Within DFT-r2SCAN, Nb₄W₃Mo (Pmmm) is found to have a ⟨q_Bader⟩(Nb) of 0.66 e, a ⟨q_Bader⟩(W) of -0.71 e and a ⟨q_Bader⟩(Mo) of -0.48 e.
Within DFT-r2SCAN, Ti₂NbPt₃ (Imma) is found to have a DOS at the Fermi level (SOC included) of 0.67 per eV per atom and a cohesive energy Ec including the spin-orbit interaction of 6.06 eV atom⁻¹.
NH₄VBP₂O₈(OH) (P2₁/c) was studied in r2SCAN+U shifted to the HSE06 gap, where its refractive index at 589 nm for light polarized at 26° to a equals 1.60, its refractive index n along [010] at λ = 589 nm equals 1.62 and its refractive index at 589 nm at 40° to the c axis equals 1.64.
LaRu₂RhB₂ (Cmmm) was studied in DFT-r2SCAN, where its formation enthalpy equals -0.57 eV atom⁻¹.